First-principles data

Formula	Space group	Case	Theory	Remark	Defect formation energy [eV]
Zr4IrPt	P4/mcc	neutral Ir vacancy (V_Ir), 24-site supercell, all Δμ = 0 relative to the elemental phases	DFT-PBEsol	-	3.39
CdZn5Te6	P3m1	neutral Te vacancy (V_Te) (site 5 of 6), 36-site supercell, all Δμ = 0 relative to the elemental phases	PET-OMat-S (machine-learned potential)	-	2.83
MgRuSi4	Fmmm	neutral Si interstitial (Si_i), 24-site supercell, all Δμ = 0 relative to the elemental phases	r²SCAN+rVV10	doubtful: the cell, or its vacuum, may be too small for this result	2.20
Ti10CuSb5	C2	neutral Ti vacancy (6-fold site), 32-atom cell, from the pure elements	DFT (r2SCAN)	-	1.60
Ti3Mo2Cu	P4/mmm	neutral Cu-on-Mo antisite (Cu_Mo), 24-site supercell, all Δμ = 0 relative to the elemental phases	DFT-PBEsol	-	-0.10
PtGe2	P-1	neutral Pt vacancy, 36-atom cell, Ge-rich	r²SCAN+SOC	doubtful: it includes the strain energy of another functional's geometry	2.06
Mg2ZrSnO6	R3	neutral Mg vacancy (V_Mg) (site 2 of 2), 40-site supercell, all Δμ = 0 relative to the elemental phases	DFT (r2SCAN)	-	9.27
Ti2WMoS8	Imm2	neutral W-on-Ti antisite (W_Ti), 24-site supercell, all Δμ = 0 relative to the elemental phases	r²SCAN+rVV10	doubtful: it includes the strain energy of another functional's geometry	2.00
HfNbO4	P-421m	neutral Hf vacancy (V_Hf), 24-site supercell, all Δμ = 0 relative to the elemental phases	DFT (r2SCAN)	doubtful	3.20
NbPt12Zn3	P4/mmm	neutral Pt-on-Zn antisite (Pt_Zn) (site 2 of 2), 32-site supercell, all Δμ = 0 relative to the elemental phases	DFT-PBEsol	-	1.50
LiTcF6	Fm-3m	neutral Li vacancy (V_Li), 32-site supercell, all Δμ = 0 relative to the elemental phases	DFT-PBEsol	-	4.20
CsCdVCl6	P312	neutral Cl interstitial (Cl_i), 27-site supercell, all Δμ = 0 relative to the elemental phases	DFT (r2SCAN)	doubtful: the cells may be in different spin or electronic states, so their differences needn't come from the stated change	-0.51
Zr2WSi2	P4/mbm	neutral W vacancy, 30-atom cell, from the pure elements	PET-OMAD-S (machine-learned potential)	-	1.78
Ti6Sn2O	P-3m1	neutral Ti vacancy (V_Ti), 27-site supercell, all Δμ = 0 relative to the elemental phases	DFT (r2SCAN)	-	1.48
V2Pt3Se5Te5	P1	neutral Pt vacancy (site 1 of 3), 30-atom cell, from the pure elements	HSE06+D3(BJ)	doubtful: it includes the strain energy of another functional's geometry	2.66
Sc4SiSe3	I4/mmm	neutral Si vacancy (V_Si), 32-site supercell, all Δμ = 0 relative to the elemental phases	DFT-PBEsol	-	2.28
In2GaN3	R3	neutral Ga vacancy (site 2 of 2), 24-atom cell, from the pure elements	SevenNet-0+D3(BJ) (machine-learned potential)	-	7.13
CaCu11Si	P-1	neutral Si-on-Cu antisite (Si_Cu) (next to 8 Cu and 2 Si), 26-site supercell, all Δμ = 0 relative to the elemental phases	DFT (LDA)	doubtful: it includes the strain energy of another functional's geometry	-0.04
Ba2CuSi2O7	C2/c	neutral Ba vacancy, 24-atom cell, from the pure elements	PET-OMat-S (machine-learned potential)	-	8.28
RuCu2O5	C2/m	neutral Cu-on-Ru antisite (Cu_Ru), 32-site supercell, all Δμ = 0 relative to the elemental phases	OFR2	doubtful: it includes the strain energy of another functional's geometry	3.24
InAl7P6As2	Cm	neutral As-on-Al antisite (As_Al) (site 4 of 7), 32-site supercell, all Δμ = 0 relative to the elemental phases	LAK	doubtful: it includes the strain energy of another functional's geometry	3.18
RuCu8Al3	P3m1	neutral Al vacancy (V_Al) (next to 13 Cu and 1 Ru), 48-site supercell, all Δμ = 0 relative to the elemental phases	rMS-RPBEl	doubtful: it includes the strain energy of another functional's geometry	2.08
NbW3S3Se5	P3m1	neutral S vacancy (V_S) (site 1 of 3), 36-site supercell, all Δμ = 0 relative to the elemental phases	PET-OMAD-S (machine-learned potential)	doubtful: it includes the strain energy of another functional's geometry	3.73
KBa3Nb4O12	P4/mmm	neutral Nb interstitial (Nb_i), 40-site supercell, all Δμ = 0 relative to the elemental phases	DFT-PBEsol	-	6.21